Calculated properties

DFT (r2SCAN) run on AgCu₂Br₄ in I4̄, same cell size and shape as AgCu₂I₄ finished: near-Fermi-level density of states (DOS, window half-width ≈ 0.2 eV) = 1.258 states/eV per atom
hybrid DFT (HSE06) run on Hf₂CuAs₄ in P4̄m2 finished: near-Fermi-level density of states (DOS, window half-width ≈ 0.2 eV) = 0.143 states/eV per atom
HISS run on Hf₂InGa in P4/mmm finished: near-Fermi-level density of states (DOS, window half-width ≈ 0.2 eV) = 0.433 states/eV per atom, Voigt–Reuss–Hill shear modulus = 67.48 GPa, VRH-averaged elastic modulus E = 169.3 GPa, second-order elastic constant C11 = 217.1 GPa, second-order elastic constant C12 = 62.54 GPa, second-order elastic constant C13 = 69.91 GPa
OFR2 run on AgCu2Al in I-4m2 finished: near-Fermi-level density of states (DOS, window half-width ≈ 0.2 eV) = 0.313 states/eV per atom, mean Fermi velocity ⟨v_F⟩ = 9.867 10⁵ m/s